[PBEsol on r²SCAN+rVV10 geometries] m-ZrO2 (-111) slab in vacuum (P21/c, 6 cation layers), unpassivated, 44 Å² cell containing 2 Gd_Zr and 1 oxygen vacancy, dopants in the second cation layer from the surface (remark: not checked against measurements; includes a move of the O vacancy to the surface): dopant solution energy (bixbyite Gd2O3 consumed, monoclinic ZrO2 formed) = 0.122 eV per Gd, dopant-induced shift in the vacuum-level step ΔE_vac (dopant side minus far side) = -0.32 eV
[ωB97X-D3(BJ)] oxidative addition (OA) saddle point of the gas-phase reaction PtCl2(CO) + PH3 → PtH(PH2)Cl2(CO), S = 0 pathway: imaginary frequency magnitude = 1007 cm^-1, sum of Hirshfeld charges on the atoms of the first reactant = -0.16 e
[PBEsol on HSE06 geometries] cubic gallium(III) arsenide, point defect Ag_{Ga}, charge -1, spin 1/2, about C1 symmetry, nucleus: As with 3 Ga at 2.40 to 2.43 Å and 1 Ag at 2.51 Å, 4.09 Å from the atom with the most spin (remark: sensitive to the k-mesh): ⁷⁵As nuclear quadrupole coupling constant = -73.8 MHz, site spin magnetisation (Voronoi-cell integration) = 0.048 electrons
[r²SCAN+rVV10] β-Si3N4(0001) with 6.0 NH2/nm² and 6.0 NH/nm², band of the Ru-C stretch of CH bonded to two C and Ru (2 modes per cell) at the reacting site after the step N-H* + RuCp2 → N-Ru(C5H5)* + CpH, lateral cell size 1.5 nm² (remark: the product may have lower forms): mean internuclear distance r of the bonds taking part in the stretch = 2.114 Å, bond-projected interatomic force constant in Cartesian coordinates = 8.6 eV/Å²
[r2SCAN meta-GGA] W self-diffusion along the Σ11 (332)[1-10] symmetric tilt grain boundary in bcc W (remark: this method missed its lab check): E_f(V_W) = 2.01 eV, tungsten self-interstitial formation energy = 2.89 eV
[HSE06-D3(BJ)//r²SCAN+rVV10 with a ωB97M-V cluster correction] H-covered diamond (111) surface, reaction NH2(g) + H* → NH3(g) (abstraction by a radical) at a surface C atom, 0.88 nm² slab cell (remark: r2SCAN+rVV10 missed its lab check on barriers): activation barrier relative to the adsorbed state = 0.33 eV, transition-state energy relative to the separated reactants = 0.21 eV, reverse barrier from the adsorbed products = 0.75 eV, maximum uphill energy along the full pathway through desorption, from any state to any later one = 0.33 eV
[HSE06+D3(BJ)] oxygen vacancy near the interface between amorphous Al2O3 and SnO(001), a-Al2O3, distance to interface 2: 1.5 Å, site coordination: 3 Al, E_F = E_VBM(SnO), reference: O2 molecule (remark: one site in one model; not checked against measurements): formation energy of the +1 charge state = 6.95 eV, formation energy of the 0 charge state = 6.51 eV
[RPBE//rev-vdW-DF2] elementary step cyclo[CH2CH2CHCHCH2CHCHCH]* + O* -> cyclo[CH2CHCHCH2CHCHCHCH]* + OH* on the Rh(100) surface: energy barrier measured from the isolated adsorbed reactants = 0.86 eV
[r2SCAN meta-GGA] In-Ga-Zn oxide (amorphous, 3:1:1 metal atomic ratio), In atom (bonded to 6 O; 2.68 Å from the defect) at interstitial H (charge -1; as H on metal; nearest metals In at 1.8 Å, In at 2.3 Å, In at 2.7 Å, In at 3.0 Å and Ga at 3.2 Å) (remark: not checked against measurements; a learned potential made the glass; usually not the lowest form at this charge; without the cell's charged background, about 0.2 eV higher per unit of positive charge; with the core hole its sign may differ): ΔE_B(In 1s, initial state) with respect to the pristine-film In average = -0.32 eV, initial-state In 1s core-level shift (CLS) from the same atom's binding energy in the pristine structure = 0.11 eV
[r²SCAN-D4/SMD//B3LYP-D4 with no outer waters] aqueous conversion of [Cu(C2H3O2)3(H2O)2]⁻ (square pyramidal, doublet, ligand bound by 3 carboxyl O) to [Cu(C2H3O2)3(H2O)]⁻ (square pyramidal, doublet, ligand bound by 4 carboxyl O), balanced by liquid water; ligand, in any protonation state: acetate (remark: not checked against measurements): Gibbs energy change under standard-state conditions at 25 °C = -1.4 kJ/mol
[r²SCAN+rVV10] one hafnium atom on an unsupported 1H-WSe2 monolayer with two neighbouring selenium vacancies on the upper side, adsorbed from above: q_Bader(Hf) = 1.24 e, μ_Hf (Hirshfeld) = 0.00 μB, total magnetization = 0.0 μB, r_min(Hf–W) = 2.69 Å, r_min(Hf–Se) = 2.87 Å
[LC-ωPBE-D3(BJ)/SMD//B3LYP-D4 with no outer waters] aqueous reaction [TaO(OH)4(H2O)]⁻ + C4H6O5 → [Ta(C4H3O5)(OH)3]⁻ + 3 H2O, ligand, in any protonation state: L-malate (remark: not checked against measurements, and ωB97M-V/SMD's mean absolute error on binding constants is 9.3 log units): decimal logarithm of the equilibrium constant K at 25 °C = 19.7